Calculated properties

compound & symmetry & case & theory & remark & result & experiment \\
\hline
Pb$_2$BiTaO$_6$ & #148 & - & GGA-PBE & without LO-TO splitting & ω$_{max}$(Γ) 721 cm⁻¹ & - \\
tetragonal perovskite barium metatitanate & - & +1% biaxial strain in the (001) plane, other dimensions held & r²SCAN & - & computed smallest valence-to-conduction band gap at the same k-point 2.722 eV & unstrained BaTiO3 (P4mm): smallest direct gap = 3.05 eV (298 K, optical absorption) \\
SnGeO$_4$ & #65 & +0.8% uniaxial strain along [100] & PET-MAD-S 1.6+D3(BJ) (machine-learned potential) & - & strain energy per atom 0.790 meV/atom; σ$_{uniaxial}$ (tensile > 0) 2.962 GPa & - \\
Ti$_3$NbAl$_2$C$_2$ & #164 & P-3m1 order with 17% unlike pairs & SevenNet-l3i5 (machine-learned potential) & - & V/N 14 Å³ per atom & - \\
CsCl-type CoGa & - & - & r²SCAN & without LO-TO splitting & ω$_{max}$(Γ) 244 cm⁻¹ & - \\
MnCo$_2$ & #164 & at 5 GPa & PW91 & - & V/N 10 Å³ per atom & - \\
TiTaAl$_2$ & #38 & +2% biaxial strain in the (010) plane, other dimensions held & PET-MAD-S 1.6 (machine-learned potential) & - & strain energy per atom 11.77 meV/atom; average of the two in-plane principal stresses (tension taken as positive) 5.541 GPa & - \\
BaHf2O6Sr & Fm-3m, no. 225 & ε_biax = -3.6% in the (001) plane & HSE06@PBE & - & computed band gap 5.4 eV & - \\